Ca2NiTaO6 [P21/m] was studied in r2SCAN+U, where its second-order elastic constant C11 equals 255 GPa, its second-order elastic constant C12 equals 110 GPa, its second-order elastic constant C13 equals 103 GPa, its second-order elastic constant C22 equals 302 GPa, its second-order elastic constant C23 equals 108 GPa and its second-order elastic constant C33 equals 254 GPa.

Ni4PtIn [F-43m] was studied in r2SCAN, where its 450 nm reflectance equals 57 %, its 550 nm reflectance equals 63 %, its 633 nm reflectance equals 64 % and its 650 nm reflectance equals 64 %.

Y3Pt4Zn2 [C2/m] was studied in r2SCAN, where its zinc electric field gradient (V_zz) equals 5.25 ×10²¹ V/m², its η_Q(Zn) equals 0.61, its absolute value of the nuclear quadrupole coupling constant of zinc equals 15.5 MHz and its highest ν_NQR(Zn) equals 4.37 MHz.

K2Li2TeSe [P4mm] was studied in r2SCAN + spin-orbit coupling, where its valence-band spin splitting Δ_v equals 0.00 meV and its CB spin splitting equals 0.00 meV.

Within r2SCAN, La2Mg4RhPt [Amm2] is found to have a lightness in the CIE L*a*b* color space of 80, a redness (a*) of -2, a CIELAB b* (+ yellow, − blue) of 2 and a CIE 1976 a,b chroma of 3.

Within r2SCAN, La6Ag2O [P21/c] is found to have an interstitial electron count per f.u. of 0.09.

Tl2NpGeSe4 [P2/m] was studied in HSE06, where its calculated electronic band gap equals 1.04 eV.

Within r2SCAN+U, low-temperature tetragonal La2NiO4 is found to have a m_e* of 0.85 m_e.

Ba2Al2Ge3 [C2/m] was studied in r2SCAN, where its ρλ along the worst axis equals 112 ×10⁻¹⁶ Ω m².

SrRh(BO3)2 [R-3] was studied in r2SCAN, where its free-carrier plasma frequency equals 0.99 eV, its RMS Fermi velocity equals 1.07 ×10⁵ m/s, its product of resistivity and mean free path equals 64.6 ×10⁻¹⁶ Ω m², its smallest intraband plasma frequency equals 0.42 eV, its maximum plasma energy ħω_p equals 1.18 eV and its resistivity–mean free path product along the best axis equals 47.8 ×10⁻¹⁶ Ω m².

Within r2SCAN, K2SrAcO4 [P2/m] is found to have a mean net atomic charge of K from Bader analysis of 0.81 e, a mean net atomic charge of Sr from Bader analysis of 1.57 e, a mean net atomic charge of Ac from Bader analysis of 2.18 e and a mean net atomic charge of O from Bader analysis of -1.34 e.

BaCuAsSe3 [P21/m] was studied in r2SCAN+rVV10, where its d_NN(Cu–Se) equals 2.47 Å, its d_NN(As–Se) equals 2.63 Å and its d_NN(Ba–Se) equals 3.22 Å.

Sr2Cu4Ge3Si [P-4m2] was studied in r2SCAN, where its ρλ along the worst axis equals 20.2 ×10⁻¹⁶ Ω m².

Ba2SrLaS4 [P2/m] was studied in r2SCAN+rVV10, where its per-atom electron population of the occupied Ba(5p) states equals 6.0, its occupied Ba 5p band centre relative to E_F equals -14.29 eV, its per-atom electron population of the occupied La(5d) states equals 2.0, its per-atom electron population of the occupied La(4f) states equals 0.2, its occupied La 4f band centre relative to E_F equals -3.46 eV and its per-atom electron population of the occupied S(3p) states equals 5.2.

Nb5Cr4Mn [P4/mmm] was studied in r2SCAN, where its volume equals 14.8 Å³ per atom.

RhPt9Sn2 [P4/mmm] was studied in r2SCAN, where its density of states at the Fermi energy including spin-orbit interaction equals 0.91 per eV per atom.